Calculated properties

| compound | space group | system | functional | remark | result |
|---|---|---|---|---|---|
| Er-doped m-HfO2 (P21/c), 6.25 cat% Er, with 1.56% compensating O vacancies | - | clamped to the polar phase's (001) plane at 0% biaxial strain, in its own lowest orientation, one quasi-random Hf30Er2O63 cell | r²SCAN+rVV10 | - | mean Born effective charge of Er 3.85 e; mean Born effective charge of Hf 5.10 e; mean Born effective charge of O -2.55 e |
| monoclinic hafnium oxide | P21/c | B dopant on a Hf site, charge -1, B relaxed off the site, like an interstitial beside a vacancy, no free-carrier scattering, 1e20 defects/cm³ | r²SCAN + T-matrix and Boltzmann transport | this method missed its lab check on dopants that give free carriers; the defect's scattering is probably a little low; the host's anharmonic force constants fit less well than usual | mean phonon-defect scattering rate (1.5 THz) 11 ns⁻¹; mean phonon-defect scattering rate (2 THz) 36 ns⁻¹; mean phonon-defect scattering rate (3 THz) 83 ns⁻¹; mean phonon-defect scattering rate (4 THz) 94 ns⁻¹; mean phonon-defect scattering rate (6 THz) 110 ns⁻¹; mean phonon-defect scattering rate (8 THz) 120 ns⁻¹ |
| Ni(EtCp)2 adsorbed on Ni(111) | - | - | r²SCAN+rVV10//rev-vdW-DF2 | the same calculation in rev-vdW-DF2 missed its lab check on binding energies | harmonic free energy of adsorption at 10 Pa (200 °C) -0.47 eV; harmonic free energy of adsorption at 10 Pa (300 °C) -0.16 eV; harmonic free energy of adsorption at 10 Pa (400 °C) 0.14 eV |
| gas-phase dissociative electron attachment e⁻ + TiCl3(OEt) → TiCl2(OEt) + Cl⁻ | - | - | r²SCAN-D4//ωB97X-D3(BJ) | not checked against measurements | thermochemical threshold energy at 0 K 0.73 eV |
| Au_6/Gr | - | lowest form found, unreacted with the surface | rev-vdW-DF2 | the same calculation in r2SCAN+rVV10 missed its lab check; a larger cell may hold a lower, longer shape | energy to detach one atom as an isolated adatom 2.89 eV |
| low-density amorphous structure of InGaZnO4 at 5.53 grams per cubic centimetre | - | O atom (bonded to 1 Ga and 3 Zn at 1.90 to 2.08 Å), defect-free, quenched sample 3 | LAK on r²SCAN geometries | such values missed their lab check; a learned potential made the glass | quadrupole coupling C_Q of ¹⁷O 1.60 MHz |
| imidazole adsorbed on TiN(111), with a full layer of O in the places of the next N, and H on one O in three | - | coverage 1.08 per nm², intact | r²SCAN+rVV10 | an idealized termination | net Bader charge on the adsorbate 0.08 e; work function change on adsorption -0.79 eV |
| wurtzite GaN | P63mc | vacancy of Ga next to a vacancy of N, charge +1, spin 1/2, about C1 symmetry, nucleus: Ga with 4 N at 1.92 to 1.95 Å, 1.92 Å from the atom with the most spin | DFT-HSE06 | - | quadrupole coupling eQVzz/h of ⁶⁹Ga -12.1 MHz; field-gradient asymmetry η 0.21; net spin on the atom (in its Voronoi cell) -0.004 electrons; net s spin on the atom (in its PAW sphere) -0.006 electrons; net p spin on the atom (in its PAW sphere) -0.010 electrons; net d spin on the atom (in its PAW sphere) 0.010 electrons |
| amorphous Si3N4 with 4.3 NH2 and 4.3 NH per nm², carrying the product of Mo(C6H6)2 → Mo(C6H6)* + C6H6 | - | reaction Mo(C6H6)* + H2 → MoH(C6H6)* + H* (with that H on an atom that held the fragment, with further changes of bonds), 1.16 nm² cell | rev-vdW-DF2//r²SCAN+rVV10 | not checked against measurements; a lower path may exist; includes a rearrangement of the surface; its edge-sharing tetrahedra may be unusually reactive; one patch of a glass that a learned potential made; the adsorbed molecule has a nearly broken bond; the precursor's own reaction is doubtful; the slab has a lower form | activation barrier (from the adsorbed state) 1.29 eV |
| antipolar orthorhombic (Pbca) Hf0.5Zr0.5O2 with Ti on 6.25% of the cation sites | - | clamped to the polar phase's (001) plane at +3% biaxial strain, in its own lowest orientation, one quasi-random Hf15Zr15Ti2O64 cell | HSE06 on r²SCAN+rVV10 geometries | not checked against measurements | theoretical band gap (counting any defect levels) 4.52 eV |
| gas-phase reaction Fe(C4H6)(CO)3 → Fe(C4H6)(CO)2 + CO | - | C4H6: butadiene | PBE0-D3(BJ) | - | Fe-C distance to the leaving ligand in the reactant 1.772 Å; total Wiberg-Mayer bond order to the leaving ligand 0.85; relaxed force constant of the bond that breaks 302 N/m; Bader charge on the leaving ligand in the reactant -0.17 e; electronic dissociation energy to unrelaxed fragments 247 kJ/mol |
| reaction of Si(OCH3)4 with Si2H6 to form CH3OSi(OCH3)(SiH3)OCH3 and SiH3OCH3 in the gas phase | - | - | ωB97M-V//ωB97X-D3(BJ) | not checked against measurements | reaction enthalpy at 298 K 46.8 kJ/mol; Gibbs energy of reaction at 100 °C and 1 bar 34.5 kJ/mol; Gibbs energy of reaction at 200 °C and 1 bar 31.4 kJ/mol; Gibbs energy of reaction at 300 °C and 1 bar 28.3 kJ/mol; Gibbs energy of reaction at 400 °C and 1 bar 25.3 kJ/mol |
| second transition state of Si-Ge bond breaking during aqueous etching of SiGe with HF (modeled by the SiHF2-GeH3 cluster) | - | 3 further explicit waters, etchant at 1 mol/L, associative path; at this point: Si-Ge breaks | B3LYP-D4/C-PCM | - | Si-Ge distance (bond to the leaving group) 3.031 Å; magnitude of the imaginary frequency 111 cm-1 |
| single gas-phase pair of neutral Mg and Cl atoms | - | lowest electronic state found, classical scattering by the repulsive part of the potential, by centre-of-mass energy | scalar-relativistic ωB97M-V | not checked against measurements | momentum-transfer cross section (at 100 eV) 2.87 Å²; momentum-transfer cross section (at 300 eV) 1.49 Å²; momentum-transfer cross section (at 1000 eV) 0.686 Å²; momentum-transfer cross section (at 3000 eV) 0.275 Å² |
| layered hexagonal GaN with Zr donors on 12.5% of the cation sublattice and compensating metal-site vacancies on 4.17% of it, flat layers imposed | - | stress-free, one quasi-random Ga40Zr6N48 cell | r²SCAN+rVV10 | - | volume per cation site 22.96 Å³; c/a ratio 1.403 |
| amorphous indium gallium zinc oxide with an atomic ratio of In:Ga:Zn = 2:1:2 | - | In atom (bonded to 5 O; 3.70 Å from the defect) at an O vacancy holding one H (charge +1; as H on metal; the missing O was bonded to 1 In, 1 Ga and 1 Zn; nearest metals Ga at 1.8 Å, Zn at 1.9 Å, In at 2.2 Å, In at 3.5 Å and Ga at 3.5 Å) | DFT-r2SCAN | not checked against measurements; a learned potential made the glass; without the cell's charged background, about 0.2 eV higher per unit of positive charge; with the core hole its sign may differ | initial-state In 1s binding-energy shift (relative to its element's mean in the defect-free film) 0.29 eV; initial-state In 1s binding-energy shift (relative to the same atom without the defect) 0.09 eV |